Simulation summary

isolated neutral Li–Hf atom pair, lowest electronic state found, relative to the separated-atom limit | scalar-relativistic r2SCAN (remark: not checked against measurements; lacks spin-orbit coupling, which matters here) | two-body interaction energy at 1.3 Å separation 9.009 eV | two-body interaction energy at 1.4 Å separation 6.168 eV | two-body interaction energy at 1.5 Å separation 4.325 eV | two-body interaction energy at 1.6 Å separation 3.090 eV | two-body interaction energy at 1.8 Å separation 1.483 eV | two-body interaction energy at 2 Å separation 0.479 eV
amorphous InGaZnO4 quenched at 3 K/ps, O atom (neighbours Ga at 1.82 Å (which has 4 O), Zn at 1.98 Å (5 O), Zn at 2.03 Å (4 O), In at 2.24 Å (6 O); 2.3 Å from the defect) at an O vacancy (charge +2; the missing O was bonded to 2 Ga and 2 Zn; nearest metals Ga at 2.1 Å, Zn at 2.2 Å, Zn at 2.3 Å, Ga at 2.3 Å and In at 3.4 Å) | LAK ΔSCF on r2SCAN geometries (remark: not checked against measurements; a learned potential made the glass; without the cell's charged background, about 0.2 eV higher per unit of positive charge) | O 1s binding energy relative to the average for oxygen in the defect-free film 0.00 eV
α-beryllia, F_O center | DFT-HSE06 (remark: the carriers may be the host's own; a further charge may be stable; this method missed its lab check) | highest stable defect charge state 1 e | lowest stable defect charge state -1 e
atomic H adsorbed on Mo(110) precovered with 5.3 C per nm², 1.12 nm² cell | RPBE//rev-vdW-DF2 (remark: the same calculation in rev-vdW-DF2 missed its lab check on clean surfaces; the surface itself rearranges; the layer rearranges into a lower form than its reference) | formation energy referenced to gas-phase H2 -0.72 eV | change in adsorption energy relative to the clean surface (positive = weaker binding) -0.14 eV
indium(III) arsenide, Fe_i center | DD-RSH-CAM (remark: this charge state isn't settled) | nearest-neighbour Fe–As distance, charge state +2 2.60 Å
monoclinic zirconium oxide in P21/c, C_i center, defect charge +4, C1 point symmetry | HSE06 at r2SCAN's lattice (remark: the structure may be metastable in r2SCAN) | interatomic distance d_C–O from the defect C, averaged over 3 adjacent O atoms 1.277 Å
dehydrated a-SiO2 (strained, exposed Si sites, 1.4 free OH nm⁻²), surface O atom (bonded to 2 Si, and to Al of the adsorbate; 0.4 Å below the adsorbate-free surface's top heavy atom) beside intact adsorbed AlMe3, coverage = 0.69/nm2 | PBEsol ΔSCF on r2SCAN+rVV10 geometries (remark: its lab check passed, but had no case like this; one small patch, and a learned potential made the glass; the surface is metastable, as it has a lower form; partly dissociated, with a bond stretched by over 18%; at best metastable, as a reacted form is lower) | O 1s core-level binding energy (CLBE, from the surface's pre-adsorption vacuum level, aligned to one measured peak) 538.45 eV | ΔBE(O 1s) vs. the substrate peak 0.28 eV
Sc+Nb co-substituted HfO2 with the tetragonal P42/nmc structure (cation-site fractions: 6.25% Sc, 6.25% Nb), zero pressure, one Hf28Sc2Nb2O64 SQS | DFT-HSE06 (remark: not checked against measurements; the tetragonal cell is distorted, and is tetragonal only on average; the cell is held, and may deform if free) | ⟨ε∞⟩ 4.43